First-principles data

r2SCAN with HSE06 band edges predicts that tetragonal As₂Mg [I4₁22, #98] has a p-type doping limit above the VBM of 0.14 eV and an n-type doping limit below the CBM of -0.27 eV.
DFT-r2SCAN gives the (101̄4) facet of rhombohedral B₂Ba₂CaPt₇ [R3̄m, #166] (outermost layer Ba, subsurface B) a surface energy per unit area of 1.07 J/m2.